Task: estimate the GGA-PBEsol result for Zn3CdO4 (Pm-3m, No. 221) (remark: doubtful: the cell and its end members may not have kept one structure).
Answer: energy relative to the composition-weighted average of CdO and ZnO in their Fm-3m forms 94.31 meV per atom

Task: estimate the MACE-MPA-0 (machine-learned potential) result for ZnCdO2 (P4/mmm, No. 123).
Answer: energy relative to the composition-weighted average of CdO and ZnO in their Fm-3m forms 99.75 meV per atom

Task: estimate the optB88-vdW result for ZnCd3O4 (Pm-3m, No. 221) (remark: doubtful: the cell and its end members may not have kept one structure).
Answer: energy relative to the composition-weighted average of CdO and ZnO in their Fm-3m forms 72.65 meV per atom